Calculated properties

tetragonal AgCaBa<sub>2</sub> (P4mm, No. 99) by r2SCAN meta-GGA → average Bader charge of Ba 0.49 e, average Bader charge of Ca 0.73 e, average Bader charge of Ag -1.70 e
monoclinic AlBa<sub>2</sub>Ge (P2<sub>1</sub>/m, No. 11) by r2SCAN meta-GGA → average Bader charge of Ba 1.12 e, average Bader charge of Al -0.20 e, average Bader charge of Ge -2.04 e
triclinic Al<sub>3</sub>AgMg (P-1, No. 2) by r2SCAN meta-GGA → average Bader charge of Mg 1.55 e, average Bader charge of Ag -1.55 e, average Bader charge of Al 0.00 e
monoclinic Pd<sub>2</sub>Ni<sub>2</sub>Ti<sub>2</sub>HfAs<sub>4</sub> (Pm, No. 6) by r2SCAN meta-GGA → average Bader charge of Hf 1.66 e, average Bader charge of Ti 1.46 e, average Bader charge of Ni -0.13 e, average Bader charge of Pd -0.47 e, average Bader charge of As -0.85 e
triclinic C<sub>18</sub>H<sub>24</sub>I<sub>2</sub> (P-1, No. 2) by r2SCAN+rVV10 → average Bader charge of C 0.00 e, average Bader charge of H 0.01 e, average Bader charge of I -0.11 e
rhombohedral ZnLi<sub>3</sub>Na<sub>3</sub>F<sub>8</sub> (R-3m, No. 166) by r2SCAN meta-GGA → average Bader charge of Na 0.89 e, average Bader charge of Li 0.92 e, average Bader charge of Zn 1.46 e, average Bader charge of F -0.86 e
tetragonal Rh<sub>2</sub>NiCo (P4/mmm, No. 123) by r2SCAN meta-GGA → average Bader charge of Co 0.45 e, average Bader charge of Ni 0.13 e, average Bader charge of Rh -0.29 e
C32H28Cl2CuN4O2 (P-1) by r2SCAN+rVV10 → average Bader charge of N -1.30 e, average Bader charge of H 0.07 e, average Bader charge of Cu 1.08 e, average Bader charge of C 0.19 e, average Bader charge of O -1.20 e, average Bader charge of Cl -0.65 e
ScP3O9 (Cc) by r2SCAN meta-GGA → average Bader charge of Sc 2.26 e, average Bader charge of P 3.91 e, average Bader charge of O -1.55 e
Hf6C3ON2 (C2/m) by r2SCAN meta-GGA → average Bader charge of Hf 2.03 e, average Bader charge of C -2.25 e, average Bader charge of O -1.51 e, average Bader charge of N -1.96 e
rhombohedral Mo<sub>2</sub>VNb<sub>2</sub> (R-3m, No. 166) by r2SCAN meta-GGA → average Bader charge of Nb 0.33 e, average Bader charge of V 0.62 e, average Bader charge of Mo -0.64 e
Na2NiRh2S6 (C2/m) by r2SCAN meta-GGA → average Bader charge of Na 0.86 e, average Bader charge of Ni 0.78 e, average Bader charge of Rh 0.63 e, average Bader charge of S -0.63 e
hexagonal GaIrTa (P-6m2, No. 187) by r2SCAN meta-GGA → average Bader charge of Ta 1.31 e, average Bader charge of Ir -1.40 e, average Bader charge of Ga 0.09 e
orthorhombic Sn<sub>4</sub>Rh<sub>3</sub>Sr<sub>2</sub> (Fmmm, No. 69) by r2SCAN meta-GGA → average Bader charge of Sr 1.36 e, average Bader charge of Rh -0.84 e, average Bader charge of Sn -0.05 e
orthorhombic NiZrB<sub>4</sub> (Pbam, No. 55) by r2SCAN meta-GGA → average Bader charge of Zr 1.87 e, average Bader charge of Ni 0.23 e, average Bader charge of B -0.52 e
orthorhombic Ga<sub>8</sub>Pd<sub>3</sub>Sr<sub>3</sub> (Immm, No. 71) by r2SCAN meta-GGA → average Bader charge of Sr 1.35 e, average Bader charge of Pd -0.78 e, average Bader charge of Ga -0.22 e
Cs3La2NpSe6 (C2/m) by r2SCAN+rVV10 → average Bader charge of Cs 0.77 e, average Bader charge of La 1.85 e, average Bader charge of Np 1.82 e, average Bader charge of Se -1.31 e
monoclinic VPb<sub>2</sub>F<sub>8</sub> (C2/m, No. 12) by r2SCAN+U → average Bader charge of Pb 1.66 e, average Bader charge of V 2.45 e, average Bader charge of F -0.72 e
C2H5NO (R3c) by r2SCAN+rVV10 → average Bader charge of C 0.74 e, average Bader charge of H 0.23 e, average Bader charge of O -1.28 e, average Bader charge of N -1.37 e
monoclinic ZnBiRbSe<sub>3</sub> (P2<sub>1</sub>/m, No. 11) by r2SCAN+rVV10 → average Bader charge of Rb 0.81 e, average Bader charge of Bi 1.18 e, average Bader charge of Zn 0.77 e, average Bader charge of Se -0.92 e
CaFeIrP2 (I-4m2) by r2SCAN meta-GGA → average Bader charge of Ca 1.41 e, average Bader charge of Fe 0.43 e, average Bader charge of Ir -0.73 e, average Bader charge of P -0.55 e
tetragonal Rh<sub>6</sub>WMg (P4/mmm, No. 123) by r2SCAN meta-GGA → average Bader charge of Mg 1.61 e, average Bader charge of W 1.16 e, average Bader charge of Rh -0.46 e
CaSeF6 (R-3) by r2SCAN meta-GGA → average Bader charge of Ca 1.72 e, average Bader charge of Se 2.39 e, average Bader charge of F -0.69 e
orthorhombic TiCuLa<sub>2</sub>Se<sub>5</sub> (Cmc2<sub>1</sub>, No. 36) by r2SCAN meta-GGA → average Bader charge of La 1.83 e, average Bader charge of Cu 0.36 e, average Bader charge of Ti 1.57 e, average Bader charge of Se -1.12 e
colquiriite-type NiCaLiF<sub>6</sub> by r2SCAN+U → average Bader charge of Li 0.92 e, average Bader charge of Ca 1.72 e, average Bader charge of Ni 1.90 e, average Bader charge of F -0.76 e
hexagonal Cs<sub>4</sub>I<sub>2</sub>O<sub>9</sub> (P6<sub>3</sub>/mmc, No. 194) by r2SCAN meta-GGA → average Bader charge of Cs 0.90 e, average Bader charge of I 3.49 e, average Bader charge of O -1.18 e
rhombohedral SnGeTe<sub>2</sub> (R-3m, No. 166) by r2SCAN+rVV10 → average Bader charge of Sn 0.68 e, average Bader charge of Ge 0.45 e, average Bader charge of Te -0.56 e
cubic Ni<sub>6</sub>La<sub>12</sub>Sb (Im-3, No. 204) by r2SCAN meta-GGA → average Bader charge of La 0.89 e, average Bader charge of Ni -1.40 e, average Bader charge of Sb -1.85 e
monoclinic C<sub>3</sub>H<sub>14</sub>F<sub>2</sub>N<sub>2</sub>O<sub>13</sub>S<sub>2</sub>U<sub>2</sub> (P2<sub>1</sub>, No. 4) by r2SCAN+rVV10 → average Bader charge of N -1.13 e, average Bader charge of H 0.33 e, average Bader charge of U 3.16 e, average Bader charge of C 0.20 e, average Bader charge of O -1.23 e, average Bader charge of S 4.10 e
monoclinic ErTl<sub>3</sub>Sb<sub>2</sub>S<sub>6</sub> (C2/m, No. 12) by r2SCAN+rVV10 → average Bader charge of Tl 0.60 e, average Bader charge of Er 1.94 e, average Bader charge of Sb 1.30 e, average Bader charge of S -1.05 e
cubic GaRhRuMn (F-43m, No. 216) by r2SCAN meta-GGA → average Bader charge of Mn 0.82 e, average Bader charge of Ru -0.57 e, average Bader charge of Rh -0.74 e, average Bader charge of Ga 0.48 e
orthorhombic ZnV<sub>3</sub>C (Cmcm, No. 63) by r2SCAN meta-GGA → average Bader charge of V 0.96 e, average Bader charge of Zn -0.96 e, average Bader charge of C -1.92 e